[PBEsol ΔSCF on r2SCAN geometries] amorphous Ta2O5 between TiN(001) electrodes with 5.2 more O per nm², Ti atom (bonded to 5 N at 1.99 to 2.16 Å; 2.2 Å from the defect's centre; in the electrode's outer plane) at C on O's site (in the electrode's outer plane) in a stack (remark: atoms' shifts narrowly missed their lab check; one small model of the interface; includes a wider rearrangement of the stack; atoms move off their sites): core-level Ti 2p binding-energy shift (relative to the same atom without the defect) = -0.50 eV, initial-state part of the Ti 2p shift (relative to the same atom without the defect) = -0.50 eV, final-state (screening) part of the Ti 2p shift (relative to the same atom without the defect) = 0.00 eV
[B3LYP-D4/C-PCM with no outer waters] triply charged cation [Ni(NH₃)₆]³⁺ in water, octahedral, S = 1/2: shortest bond length from Ni to ammonia = 1.958 Å, longest bond length from Ni to ammonia = 2.174 Å
[PBEsol ΔSCF on r2SCAN+rVV10 geometries] clean C54-TiSi₂(001), C atom (in C3H9Si; bonded to 3 H and Si; one of 2 alike) of reacted SiMe3F (split into C3H9Si (on Si and Ti) and F (on Ti)), adsorbate coverage of 0.64 per nm² (remark: not checked against measurements; the thin slab distorts; the surface is metastable, as it has a lower form; other products may be lower): core-level C 1s binding-energy shift (relative to C bonded to 3 H and Si in gaseous SiMe3F, after adding the adsorbate-free surface's work function) = -1.92 eV
[r2SCAN+rVV10] InMe3 adsorbed on Ge(110), with one H on each top Ge atom, adsorbed as the whole molecule, 0.74 per square nanometre: deformation energy of the surface = 0.01 eV, deformation energy of the adsorbate = 0.02 eV, interaction energy of the deformed adsorbate and surface = -0.52 eV, nonlocal dispersion term of the adsorption energy = -0.28 eV
[HISS] 3C-carborundum, vanadium incorporated on the silicon sublattice, total magnetic moment 0 μB for q = +1 and 1 μB for q = 0 (remark: from an extrapolated curve; such barriers missed their lab check, and real ones can be far lower): classical capture barrier from the configuration-coordinate curves (electron capture at charge +1) = 0.94 eV
[r2SCAN+rVV10] (101) surface of α-cristobalite SiO₂ with 4.9 Q³ silanols per nm², reaction O-SiH(NMe2)2* + OH → O-SiH(NMe2)(OH)* + NMe2 (ligand's substitution by a radical; following O-H* + SiH(NMe2)3 → O-SiH(NMe2)2* + HNMe2; the grafted Si is bonded to one O of the surface), calculated in a cell of 1.63 square nanometers: highest occupied level of the slab (before the step, relative to vacuum) = -5.45 eV, lowest unoccupied level of the slab (before the step, relative to vacuum) = -1.02 eV, change in the cell's outward dipole (at the transition state, from the surface before the step) = 0.24 e Å
[PBEsol ΔSCF on r2SCAN+rVV10 geometries] bare (110)-oriented tantalum surface, Si atom (in C3H9Si; bonded to 3 C, and to 3 Ta of the surface) of reacted SiMe3Cl (split into C3H9Si (on Ta) and Cl (on Ta)), adsorbate coverage of 0.81 per nm² (remark: not checked against measurements; other products may be lower): core-level Si 2p3/2 binding-energy shift (relative to Si bonded to 3 C and Cl in gaseous SiMe3Cl, after adding the adsorbate-free surface's work function) = -2.15 eV
[rev-vdW-DF2] a parallel bilayer of GaSe-type GaTe in AbbA BccB stacking, sites lettered from the bottom, anions in capitals (remark: not checked against measurements): valence band maximum relative to the vacuum above = -5.114 eV, conduction band minimum relative to the vacuum above = -4.242 eV
[r2SCAN with a full core hole] amorphous ternary oxide containing gallium and zinc in a mole ratio of 1 to 1, O atom (neighbours Ga at 1.83 Å (which has 4 O), Zn at 1.97 Å (4 O), Zn at 2.03 Å (5 O)), defect-free melt-quenched model 8, after rearrangement to a lower-energy configuration, 1 eV broadening, energies calibrated against the measured peak of ZnO (remark: not checked against measurements; a learned potential made the glass): peak cross-section of the O K-edge absorption (1st of 4 peaks) = 0.97 Mb, peak cross-section of the O K-edge absorption (2nd of 4 peaks) = 0.77 Mb, peak cross-section of the O K-edge absorption (3rd of 4 peaks) = 0.75 Mb, peak cross-section of the O K-edge absorption (4th of 4 peaks) = 0.67 Mb
[DFT (PBEsol)] β-Si3N4(10-10) with 4.5 NH2 and 4.5 NH per nm², band of the bend of NH bonded to two Si (one mode per cell) at the reacting site after the step N-H* + SiMe3(NMe2) → N-SiMe3* + HNMe2, 1.3 nm² cell (remark: such values missed their lab check in r2SCAN+rVV10; the product may have lower forms): harmonic wavenumber = 1255 cm-1
[r2SCAN meta-GGA] amorphous ternary oxide containing indium and zinc in a mole ratio of 1 to 3, 11 O atoms (those within 4 Å of the defect) at an O vacancy (charge +2; the missing O was bonded to 2 In and 2 Zn; nearest metals In at 2.4 Å, In at 2.5 Å, Zn at 2.5 Å, Zn at 2.9 Å and Zn at 2.9 Å) (remark: not checked against measurements; a learned potential made the glass; without the cell's charged background, about 0.2 eV higher per unit of positive charge): mean initial-state O 1s binding-energy shift (relative to the same atoms without the defect) = 0.15 eV
[RPBE ΔSCF on r2SCAN+rVV10 geometries] bare (111)-oriented rhodium surface, C atom (in C5H5Co; bonded to H, 2 C and Co; one of 5 alike) of the adsorbed product of the step Co(C5H5)(CO)* → Co(C5H5)* + CO* (earlier: CoCp(CO)2 dissociates at its bond to CO), adsorbate coverage of 1.01 per nm² (remark: its lab check passed, but had no case like this; may be in another magnetic state; the product may have lower forms): core-level C 1s binding energy (from the Fermi level, calibrated to one measured line) = 283.95 eV
[harmonic transition-state theory on r2SCAN+rVV10//rev-vdW-DF2] MoO₂Cl₂* dissociation into MoOCl₂* and O* on Si-terminated Mo₃Si(110) with 14.8 preadsorbed H atoms per nm², 1.35 nm² of surface per periodic cell (remark: the same calculation in rev-vdW-DF2 missed its lab check on clean surfaces' barriers; the layer rearranges into a higher form than its reference, and a lower one may exist; an adsorbed state may be short-lived; a lower path, on which other bonds change too, may exist; may be too fast, as any rise to the separated fragments isn't counted): log10 of the forward rate constant in s⁻¹ (200 °C) = 2.8, log10 of the forward rate constant in s⁻¹ (300 °C) = 4.7, log10 of the forward rate constant in s⁻¹ (400 °C) = 5.9
[r2SCAN+rVV10] otherwise clean AlN(10-10), reaction GaCl2* → GaCl* + Cl* (decomposition of an adsorbed fragment; the group's Cl moves to a surface Al atom that is three or more bonds from its site, and its Ga atom bonds to a surface N atom that is two bonds from its site) at two bonded surface atoms (Al-H and N-GaCl2), 1.23 nm² cell (remark: this method missed its lab check on barriers; the surface rearranged as it relaxed): activation barrier (from the start of the path) = 0.19 eV, reverse barrier = 0.00 eV
[r2SCAN meta-GGA] tetragonal copper dialuminide (#140), V in solid solution, chemical potentials bounded by the elemental phases or spontaneous vacancy formation, competing compounds not considered (remark: this method missed its lab check; this route is in doubt): equilibrium activation energy of diffusion by Al vacancies, from its most stable site (Cu-rich) = 1.77 eV, equilibrium activation energy of diffusion by Al vacancies, from its most stable site (Al-rich) = 2.01 eV
[r2SCAN+rVV10 + transition-state theory with a kT/h prefactor] S vacancy in the near-interface region of amorphous HfO₂ on a single MoS₂ layer, 1.5 Å into the monolayer MoS2 from interface 1, total charge +2, reaction: H in the S vacancy + H on a nearby anion → the vacancy + H2 (remark: one path at one site in one model; the H2 is bound to the site; not checked against measurements): log10 of the zero-point-corrected forward rate per second (at 125 °C) = 9.8, log10 of the zero-point-corrected forward rate per second (at 400 °C) = 11.3